Calculated properties

Q: What does HSEsol give for ordered Al₀.₅In₀.₅Sc (space group Cmcm, No. 63)?
A: The V/N is 20 Å3/atom.